Calculated properties

## Cr4CN3 [Cmmm]
LDA results
remark: not the ground state
net magnetization: 0.69 μB per atom

## NiPdFe₂ [P4/mmm]
WC results
net magnetization: 1.62 μB per atom

## InAlCu₂O₄ [P3m1], 1/1 SL
HSE results
net magnetization: 0.14 μB per atom

## FeBiO₃ [R3c]
r²SCAN results
remark: not the ground state
net magnetization: 0.94 μB per atom
experimental value: FeBiO3 (perovskite): saturation moment per atom 0.01 μB (in a saturating field, 5 K, weak ferromagnetism of canted antiferromagnet, epitaxial film, SQUID magnetometry)

## VWSe₂Te₂ [P3m1]
PBE+D3(BJ) results
net magnetization: 0.14 μB per atom

## FeBr₂, 2D sheet, bilayer, one layer rotated by 180°, Br over deeper-lying Br
r2SCAN+rVV10 results
net magnetization: 1.33 μB per atom

## MnCrNi2As2 [Pmm2], 1 + 1 superlattice
GGA-PBEsol results
net magnetization: 0.75 μB per atom

## NiCoFe₂B₄ [Pmm2], 1/1 SL
GGA-PBE results
net magnetization: 0.18 μB per atom

## CrZrCN [P3m1]
PW91 results
net magnetization: 0.40 μB per atom

## Al₂Ni₂RuCuTi₂ [P4mm], 1/1 SL
GGA-PBE results
net magnetization: 0.05 μB per atom

## NiPdPtMn [Pmmm]
GGA-PBEsol results
net magnetization: 1.14 μB per atom

## FeZnLi₄O₄ [P3̄m1], 1/1 SL
LDA results
net magnetization: 0.40 μB per atom